DFT-r2SCAN run on Th2Nb2C3 [C2/m] finished: γ (most stable face and termination) = 1.16 J/m², Φ (lowest-energy face, lowest-energy termination) = 2.79 eV